{"formula": "α-cristobalite SiO2(101) with 4.9 single silanols per nm²", "case": "band of the antisymmetric deformation of CH3 bonded to O (4 modes per cell) at the reacting site after the step O-Hf(OMe)3* + H2S → O-Hf(OMe)2(SH)* + MeOH (earlier: Hf(OMe)4 monomer binds at O-H and loses OMe as MeOH), 1.6 nm² cell", "xc": "r²SCAN+rVV10", "remark": "such values missed their lab check in r2SCAN+rVV10; the product may have lower forms", "harmonic wave number of the lowest-energy mode in the band [1/cm]": 1484, "harmonic vibrational frequency of the band's highest mode [1/cm]": 1490}